First-principles data

When Rh2 Ti2 Y1 (100) (space group I4/mmm, tetragonal) (thickness t = 8.4 Å) is calculated with r2SCAN, the surface energy is 1.8 J/m².

We ran rev-vdW-DF2 on WRhPtNi (space group I-4m2) and found that its density of states within about 0.2 eV of the Fermi level is 0.649 states/eV per atom and its mean Fermi velocity is 3.999 10⁵ m/s.

When Mn substituting for Co (site 2 of 2) in Co2 Fe1 Ni1 Se6 (space group R3, rhombohedral) (1 out of 6) is calculated with r2SCAN, the density of states within about 0.4 eV of the Fermi level is 0.519 states/eV per atom, the spin polarisation near the Fermi level is 6.59 %, the net spin moment of the cell is 12.68 μB and the largest spin moment on one atom is 3.828 μB.

We ran r2SCAN on Al substituting for Ga (site 1 of 2) in Ba1 Ga4 O7 (space group Pmn21, orthorhombic) (1 out of 16) (remark: doubtful: the cell isn't fully relaxed) and found that its substitution energy is -3.0 eV.

When MnTiF6 (manganese hexafluorotitanate) (space group Fm-3m, cubic) is calculated with PBEsol+DMFT, the largest lasting moment of a d shell in the paramagnet is 4.906 μB and the largest instantaneous moment of a d shell is 4.915 μB.

When Zr2PdAl3 (space group P63/mmc) is calculated with r2SCAN, the volume is 17 Å³ per atom.

When Al2 Ca1 Pt3 (space group P6/mmm, hexagonal) is calculated with PBEsol, the density of states within about 0.4 eV of the Fermi level is 0.298 states/eV per atom.

We ran LDA on Co3 Pt4 W2 (space group C2/m, monoclinic) and found that its net moment is 0.3 μB per atom.

When a neutral In-site vacancy (site 1 of 2) in ordered In0.6Ga0.4N (space group Imm2, orthorhombic) (simulation box of 30 atoms) is calculated with r2SCAN, the net spin moment of the cell is 3 μB and the largest spin moment on one atom is 0.715 μB.

We ran r2SCAN+rVV10 on Al substituting for Ni (next to 3 Cr and 9 Ni) in CrNi5 (space group P-62m) (1 in 30) and found that its density of states within about 0.4 eV of the Fermi level is 1.177 states/eV per atom, its spin polarisation near the Fermi level is -15.94 %, its net spin moment of the cell is 32.19 μB and its largest spin moment on one atom is 2.549 μB.

We ran PBEsol on a neutral Y-on-Al antisite in Al3 Pt1 Si2 Y3 (space group P-62m, hexagonal) (27-atom simulation cell, with respect to the elemental phases) and found that its defect formation energy is 1.4 eV.

We ran r2SCAN on Ca substituting for Ba (site 1 of 2) in four-layer hexagonal barium ruthenate (1 out of 8) and found that its substitution energy is 0.9 eV.

We ran SG4 on the (001) surface of Ag8Al (space group I4/mmm) (8.1 Å film) (remark: doubtful: it includes the strain energy of another functional's geometry) and found that its surface energy is 1.2 J/m².

When Ge1 Sb1 Ta1 (100) (space group P4/nmm, tetragonal) (thickness t = 11.1 Å) is calculated with r2SCAN+SOC (remark: doubtful: it includes the strain energy of another functional's geometry), the surface energy is 1.5 J/m².

When the (10-10) surface of Cu3Sn (space group P63/mmc) (14.3 Å film) is calculated with PBEsol, the density of states within about 0.2 eV of the Fermi level is 0.370 states/eV per atom.

We ran r2SCAN+SOC on a sheet of TaMoS3Te (space group P2/m) (2 layers) and found that its calculated band gap is 0.0 eV.